DFT results

formula & space group & case & theory & result & experimental value \\
\hline
MoSi2-type Au₂Al & I4/mmm, no. 139 & - & r²SCAN & formation energy -0.31 eV per atom & Au2Al (γ): formation enthalpy = -0.3617 eV/atom \\
BaIn₃Al & I4mm, no. 107 & wavelength: 250, thickness: 10 & PBEsol, from the optical spectrum & Drude plasma frequency 3.92 eV & - \\